First-principles data

According to PBEsol+DMFT, the (010) face of orthorhombic CoGeMn (d_slab = 3.7 Å) has a theoretical Eg of 0.00 eV.